DFT results

Task: estimate the PBEsol on HSE06 geometries result for substitutional Cl in C [No. 227] (charge -2, spin 1/2, about Cs symmetry, nucleus: C with 4 C at 1.53 to 1.59 Å, 4.56 Å from the atom with the most spin).
Answer: ¹³C Fermi contact term a 23.9 MHz, ¹³C anisotropic hyperfine parameter b (A∥ = a + 2b) 0.38 MHz and N↑ − N↓ in the atom's Voronoi cell 0.011 electrons